Within PBEsol, Ru2GeSi (P2_1) (remark: without LO-TO splitting) is found to have a highest-frequency Γ mode without LO–TO splitting of 426 cm⁻¹.

Within vdW-DF-C09, AlIn3BP5 (Cm) is found to have an average volume per atom of 21 Å³/atom.

Within AM05, Ga3Al2Sb5(11-20) (R3m) (slab thickness = 8.8 Å) is found to have a computed Eg of 0.8 eV. As measured, Al0.4Ga0.6Sb (alloy, F-43m) has a band gap of 1.16 eV (300 K, cast ingot, p-type 8.6e17 to 2.8e18 cm-3, optical).

Ga2TeS (R3m) was studied in rev-vdW-DF2, where its formation energy equals -0.5 eV atom⁻¹.

TaNb3N4O4 (Cm) was studied in MACE-MPA-0+D3(BJ) (machine-learned potential), where its bulk modulus equals 195 GPa.

Within PBE+D4, Au3Bi(100) (Pmmn) (slab thickness = 9.3 Å) is found to have a work function φ of 4.6 eV.

The (111) surface of cuprite (Cu2O) (slab thickness = 9.8 Å) was studied in PBE+D3 (remark: doubtful: it includes the strain energy of another functional's geometry), where its surface energy per unit area equals 1.1 J/m².

Within CHGNet 0.3.0 (machine-learned potential), LuAu2In(110) (Fm-3m) (slab thickness = 7.4 Å) is found to have a surface energy per unit area of 0.4 J/m².

The (100) surface of Si3GeSn2 (Imm2) (6.1 Å film, hydrogen-capped) was studied in PBEsol, where its electron affinity equals 3.6 eV.

Within PBEsol, the (010) surface of PtAu3 (C2/m) (5.7 Å film) (remark: doubtful) is found to have an electronic density of states near the Fermi level (within about 0.2 eV) of 0.394 states/eV per atom.

Within PBE+D3(BJ), Ag6SiSb (Pmm2) is found to have an electronic density of states near the Fermi level (within about 0.4 eV) of 0.253 states/eV per atom.

Within LDA, a neutral Ni vacancy (6-fold site) in TiNi5 (F-43m) (supercell size: 24 atoms) (remark: doubtful) is found to have an electronic density of states near the Fermi level (within about 0.4 eV) of 1.147 states/eV per atom.

Nb2VCN2 (I4/mmm) was studied in r²SCAN, where its electronic density of states near the Fermi level (within about 0.2 eV) equals 0.497 states/eV per atom.

Within PET-OMat-S (machine-learned potential), neutral Se on the Mo site (next to 6 Se) in MoSSe (P-6m2) (relative to the pure elements, supercell of 24 atoms) (remark: doubtful: it includes the strain energy of another functional's geometry) is found to have a ΔEf of 5.2 eV.

TiMo4(010) (Fmmm) (slab thickness = 4.5 Å) was studied in PET-OMAD-S (machine-learned potential), where its surface energy per unit area equals 2.6 J/m².

Within PBE, InGa2AlP3As (Cm) is found to have a mean nearest-neighbour (NN) distance of gallium for a coordination number of 4 of 2.420 Å and a mean nearest-neighbour (NN) distance of indium for a coordination number of 4 of 2.559 Å.